First-principles data

## the gas-phase reaction Mo(MeCp)(CO)2(NO) → Mo(MeCp)(CO)(NO) + CO
r2SCAN-D4//PBE0-D3(BJ) results
remark: this method missed its lab check
bond dissociation enthalpy at 298 K: 236.7 kJ/mol

## the gas-phase reaction GeCl2(OH2) → GeCl2 + H2O
ωB97M-V//PBE0-D3(BJ) results
remark: not checked against measurements
bond dissociation enthalpy at 298 K: 54.6 kJ/mol
Gibbs energy of reaction at 298 K and 1 bar: 15 kJ/mol
Gibbs energy of reaction at 500 K and 1 bar: -11 kJ/mol
Gibbs energy of reaction at 700 K and 1 bar: -37 kJ/mol

## the gas-phase reaction BF3(NCMe) → BF3 + MeCN, NCMe: acetonitrile
ωB97M-V//PBE0-D3(BJ) results
remark: this method missed its lab check
bond dissociation enthalpy at 298 K: 29.2 kJ/mol
Gibbs energy of reaction at 298 K and 1 bar: -11 kJ/mol
Gibbs energy of reaction at 500 K and 1 bar: -41 kJ/mol
Gibbs energy of reaction at 700 K and 1 bar: -70 kJ/mol

## gas-phase reaction Al(NMe2)2(OH) → Al(NMe2)2 + OH
ωB97M(2)//PBE0-D3(BJ) results
remark: not checked against measurements
bond dissociation enthalpy at 298 K: 539.1 kJ/mol

## gas-phase reaction Si(NH2)(OMe)3 → Si(NH2)(OMe)2 + OMe
r2SCAN-D4//PBE0-D3(BJ) results
remark: not checked against measurements
bond dissociation enthalpy at 298 K: 476.8 kJ/mol

## gas-phase reaction BMe3(OH2) → BMe3 + H2O
PBE0-D3(BJ) results
remark: this method missed its lab check
bond dissociation enthalpy at 298 K: 7.7 kJ/mol
reaction entropy at 298 K and 1 bar: 146 J/(mol K)

## gas-phase reaction BBr3(CO) → BBr3 + CO
r2SCAN-D4//PBE0-D3(BJ) results
remark: this method missed its lab check
bond dissociation enthalpy at 298 K: 29.1 kJ/mol

## the gas-phase reaction Ge(dmap)2 → Ge(dmap) + dmap, dmap: 1-dimethylamino-2-propoxo
r2SCAN-D4//PBE0-D3(BJ) results
remark: not checked against measurements
bond dissociation enthalpy at 298 K: 361.5 kJ/mol

## gas-phase reaction TaCl3(OH)2 → TaCl2(OH)2 + Cl
ωB97M-V//PBE0-D3(BJ) results
bond dissociation enthalpy at 298 K: 386.3 kJ/mol
Gibbs energy of reaction at 298 K and 1 bar: 343 kJ/mol
Gibbs energy of reaction at 500 K and 1 bar: 314 kJ/mol
Gibbs energy of reaction at 700 K and 1 bar: 284 kJ/mol

## gas-phase reaction ReCp(CO)2(CNMe) → ReCp(CO)2 + CNMe, CNMe: methyl isocyanide
r2SCAN-D4//PBE0-D3(BJ) results
remark: not checked against measurements
bond dissociation enthalpy at 298 K: 300.7 kJ/mol

## gas-phase reaction TaF4(SMe) → TaF4 + SMe
r2SCAN-D4//PBE0-D3(BJ) results
remark: not checked against measurements
bond dissociation enthalpy at 298 K: 315.2 kJ/mol

## gas-phase reaction Ru(acac)2(cod) → Ru(acac)2 + cod, acac: acetylacetonato, cod: 1,5-cyclooctadiene
ωB97M(2)//PBE0-D3(BJ) results
remark: not checked against measurements; far from the other functionals
bond dissociation enthalpy at 298 K: 273.3 kJ/mol

## gas-phase reaction ZrCl2(OH)2 → ZrCl2(OH) + OH
ωB97M-V//PBE0-D3(BJ) results
remark: not checked against measurements
bond dissociation enthalpy at 298 K: 523.2 kJ/mol
Gibbs energy of reaction at 298 K and 1 bar: 480 kJ/mol
Gibbs energy of reaction at 500 K and 1 bar: 451 kJ/mol
Gibbs energy of reaction at 700 K and 1 bar: 423 kJ/mol

## gas-phase reaction ZrCl3(SH) → ZrCl3 + SH
ωB97M-V//PBE0-D3(BJ) results
remark: not checked against measurements
bond dissociation enthalpy at 298 K: 356.2 kJ/mol
Gibbs energy of reaction at 298 K and 1 bar: 316 kJ/mol
Gibbs energy of reaction at 500 K and 1 bar: 287 kJ/mol
Gibbs energy of reaction at 700 K and 1 bar: 260 kJ/mol

## the gas-phase reaction MnCp(CO)2(CNMe) → MnCp(CO)(CNMe) + CO, CNMe: methyl isocyanide
r2SCAN-D4//PBE0-D3(BJ) results
remark: this method missed its lab check
bond dissociation enthalpy at 298 K: 230.1 kJ/mol

## gas-phase reaction Pt(CO)3(PH3) → Pt(CO)2(PH3) + CO
CCSD(T)//PBE0-D3(BJ) results
remark: not checked against measurements
bond dissociation enthalpy at 298 K: 54.1 kJ/mol

## the gas-phase reaction SrCp2 → SrCp + Cp
r2SCAN-D4//PBE0-D3(BJ) results
remark: not checked against measurements
bond dissociation enthalpy at 298 K: 360.2 kJ/mol

## gas-phase reaction TaF3 → TaF2 + F
CCSD(T)//PBE0-D3(BJ) results
remark: a ground state's spin is unsure
bond dissociation enthalpy at 298 K: 635.4 kJ/mol

## gas-phase reaction BF3(PMe3) → BF3 + PMe3
PBE0-D3(BJ) results
remark: this method missed its lab check
bond dissociation enthalpy at 298 K: 75.1 kJ/mol
reaction entropy at 298 K and 1 bar: 153 J/(mol K)

## the gas-phase reaction SnF4(NHMe2) → SnF4 + HNMe2
ωB97M(2)//PBE0-D3(BJ) results
remark: not checked against measurements
bond dissociation enthalpy at 298 K: 139.9 kJ/mol

## gas-phase reaction PtCl3 → PtCl2 + Cl
CCSD(T)//PBE0-D3(BJ) results
remark: not checked against measurements; spin-orbit coupling is treated only roughly; the program warned about an electronic state
bond dissociation enthalpy at 298 K: 174.4 kJ/mol

## gas-phase reaction SiMeF3 → SiMeF2 + F
ωB97M-V//PBE0-D3(BJ) results
bond dissociation enthalpy at 298 K: 686.5 kJ/mol
Gibbs energy of reaction at 298 K and 1 bar: 640 kJ/mol
Gibbs energy of reaction at 500 K and 1 bar: 609 kJ/mol
Gibbs energy of reaction at 700 K and 1 bar: 577 kJ/mol

## the gas-phase reaction Sc(OiPr)3 → Sc(OiPr)2 + OiPr
CCSD(T)//PBE0-D3(BJ) results
remark: not checked against measurements
bond dissociation enthalpy at 298 K: 494.7 kJ/mol

## gas-phase reaction Fe(guan)2 → Fe(guan) + guan, guan: N,N'-diisopropyl-2-dimethylamidoguanidinato
ωB97M(2)//PBE0-D3(BJ) results
remark: not checked against measurements; a ground state's spin is unsure
bond dissociation enthalpy at 298 K: 418.8 kJ/mol

## gas-phase reaction PbH → Pb + H
ωB97M(2)//PBE0-D3(BJ) results
remark: spin-orbit coupling is treated only roughly
bond dissociation enthalpy at 298 K: 177.2 kJ/mol

## gas-phase reaction ZrCl3(iPr-amd) → ZrCl3 + iPr-amd, iPr-amd: N,N'-diisopropylacetamidinato
ωB97M-V//PBE0-D3(BJ) results
remark: not checked against measurements
bond dissociation enthalpy at 298 K: 464.7 kJ/mol
Gibbs energy of reaction at 298 K and 1 bar: 405 kJ/mol
Gibbs energy of reaction at 500 K and 1 bar: 363 kJ/mol
Gibbs energy of reaction at 700 K and 1 bar: 321 kJ/mol

## gas-phase reaction TiCl4 → TiCl3 + Cl
ωB97M(2)//PBE0-D3(BJ) results
bond dissociation enthalpy at 298 K: 377.9 kJ/mol

## gas-phase reaction ZnCl(dmae) → ZnCl + dmae, dmae: 2-dimethylaminoethoxo
r2SCAN-D4//PBE0-D3(BJ) results
remark: not checked against measurements
bond dissociation enthalpy at 298 K: 374.0 kJ/mol

## gas-phase reaction GaF3(thf) → GaF3 + THF, thf: tetrahydrofuran
ωB97M-V//PBE0-D3(BJ) results
remark: this method missed its lab check
bond dissociation enthalpy at 298 K: 136.1 kJ/mol
Gibbs energy of reaction at 298 K and 1 bar: 92 kJ/mol
Gibbs energy of reaction at 500 K and 1 bar: 61 kJ/mol
Gibbs energy of reaction at 700 K and 1 bar: 30 kJ/mol

## gas-phase reaction AlH2I → AlHI + H
r2SCAN-D4//PBE0-D3(BJ) results
remark: not checked against measurements
bond dissociation enthalpy at 298 K: 326.8 kJ/mol

## gas-phase reaction SiMe3(NH2) → SiMe3 + NH2
r2SCAN-D4//PBE0-D3(BJ) results
remark: not checked against measurements
bond dissociation enthalpy at 298 K: 425.0 kJ/mol

## the gas-phase reaction In(OEt)3 → In(OEt)2 + OEt
ωB97M(2)//PBE0-D3(BJ) results
remark: not checked against measurements
bond dissociation enthalpy at 298 K: 296.2 kJ/mol